Simulation summary

When ordered GeSe0.25S0.75 (space group R3m) is calculated with LDA (remark: doubtful: it includes the strain energy of another functional's geometry), the mixing energy relative to GeSe and GeS in the R3m structure is 8.953 meV atom⁻¹.